With PBEsol + dilute-defect thermodynamics, we obtain for a vacancy on the Ni sublattice in nickel silicide (NiSi2) (space group Fm-3m) (remark: the same calculation in r2SCAN missed its lab check on diffusion in compounds; which defect holds an off-stoichiometry is unsure) an effective formation energy at 300 °C in the stoichiometric crystal of 0.86 eV, an effective formation energy at 300 °C with 0.2 at.% excess Ni of 1.45 eV and an effective formation energy at 300 °C with 0.2 at.% excess Si of 0.02 eV. Calculations on InGaZnO4 (R3m) with W on 6.25% of the In sites (7.7×10²⁰ cm⁻³) (crystal with Ga and Zn in separate layers, periodic array of neutral dopants, at the undoped r2SCAN lattice, site symmetry 3m, no spin-orbit coupling) with TASK on r2SCAN geometries (remark: not checked against measurements; dopant states pin the Fermi level, so the carrier count is an estimate) yield a fraction of the conduction band edge state on tungsten of 9.5 % and a spin splitting at the bottom of the conduction band (E_minority − E_majority) of 0.100 eV. Calculations on a Ru interstitial defect in 2H-MoS2 (space group P63/mmc) with HSE06 (remark: a lower state may be missing; this method missed its lab check on levels) yield a zero-phonon line for hole capture in charge state -1 of 0.87 eV, an E_rel (h⁺ capture at q = -1) of 0.11 eV, an avg. phonon energy (h⁺ capture at q = -1) of 43 meV, a lower bound on the electron–phonon coupling strength (Huang–Rhys S) for hole capture at defect charge -1 of 2.4, a classical barrier height E_b for nonradiative h⁺ capture at q = -1 of 1.38 eV and an emission maximum assuming radiative hole capture by a center of charge -1 of 0.76 eV. Calculations on aqueous [ZrF5(H2O)]⁻ (octahedral, singlet) with B3LYP-D4/C-PCM with 12 explicit outer waters yield an average Zr–F bond length of 2.020 Å, a mean Zr–O(aqua) distance of 2.199 Å, a number of hydrogen bonds donated to outer-sphere water molecules of 2 and a number of H-bonds accepted by the solute from the outer waters of 5. With rev-vdW-DF2, we obtain for In in place of one Ru atom 2.3 Å below the stepped Ru(10-15) surface (remark: this method missed its lab check on pure metals) a substitutional impurity formation energy (μ_In set by gaseous InH3 minus 3/2 H2, μ_Ru by bulk solid Ru) of -1.14 eV and an E_seg (vs. equivalent site 3.9 Å deep, negative when this site is preferred) of 0.00 eV. Calculations on H interstitial near the nitrided SiO2/4H-SiC interface on the polar faces (1.0 Å into the 4H-SiC from interface 1, the Si face, (0001), of 4H-SiC against nitrided SiO2, bonded to 1 C + 1 Si at charge +1, bonded to 2 Si at charge -1, Fermi level at the VBM of 4H-SiC, against H2 molecules) with r²SCAN (remark: one site in one model; its depth differs with its charge; not checked against measurements) yield a defect formation energy in charge state -1 of 3.68 eV. Calculations on the gas-phase reaction Ge(OiPr)2 → GeH(OiPr) + Me2CO with transition-state theory on r2SCAN-D4//PBE0-D3(BJ) (remark: not checked against measurements; the saddle lies below the separated products) yield a base-10 logarithm of the high-pressure limiting rate constant (in s⁻¹) at 200 °C of 0.3, a base-10 logarithm of the high-pressure limiting rate constant (in s⁻¹) at 300 °C of 2.6 and a base-10 logarithm of the high-pressure limiting rate constant (in s⁻¹) at 400 °C of 4.3. With PBEsol on r2SCAN+rVV10 geometries, we obtain for a Pbcn TiO2 (110) slab model (α-PbO2 prototype, 2 cation layers, no substrate) (pristine surface, indexed using lattice parameters 4.5, 5.5 and 4.9 Å) (remark: not checked against measurements; these methods wrongly put other TiO2 phases below rutile) a formation energy from the bulk rutile polymorph (P42/mnm) of 448.9 meV per cation and an excess energy of the underlying bulk polymorph over bulk rutile (P42/mnm) of -23.0 meV per cation. With HSE06+rVV10 on r2SCAN+rVV10 geometries, we obtain for one Bi atom on free-standing monolayer 1H-MoS2 with a 21.8° tilt boundary of pentagons and heptagons, with Mo-Mo bonds (where it lands, in a periodic sheet of 120 atoms) (remark: the cell has a second, opposite boundary) a HOMO energy referenced to vacuum at the atom-bearing face of -5.57 eV and a LUMO energy relative to the vacuum level on the atom's side of -4.85 eV. With r²SCAN, we obtain for an O atom (bonded to 3 Ga; 2.53 Å from the defect) at an O vacancy holding one H (charge -1; as H on metal; the missing O was bonded to 3 Ga; nearest metals Ga at 1.1 Å, Ga at 1.6 Å, Ga at 2.5 Å, Ga at 3.1 Å and Ga at 3.4 Å) in amorphous Ga2O3 (remark: such values missed their lab check; a learned potential made the glass; metals trap two of the electrons, and in HSE06 such forms are almost never as stable as charge +1) a C_Q (e²qQ/h) of ¹⁷O of 5.45 MHz and an electric-field-gradient (EFG) asymmetry η of 0.78. Calculations on Cl atom loss from gaseous SnCl2 to form SnCl with B2GP-PLYP-D3(BJ)//ωB97X-D3(BJ) (remark: not checked against measurements) yield a bond dissociation energy at 0 K of 3.90 eV. With ωB97M-V/SMD//B3LYP-D4 with no outer waters, we obtain for the [Ru(NH2OH)2(H2O)4]²⁺ complex in water (octahedral, singlet, ligand bound by 2 amine N, protonated at O on N ×2; ligand, in any protonation state: hydroxylamine) an E_HOMO of -8.404 eV, a LUMO eigenvalue (state may have diffuse character) of 0.411 eV, a solvation free energy (continuum model) of -885.0 kJ/mol and a dipole moment relative to the centre of mass of 5.16 D.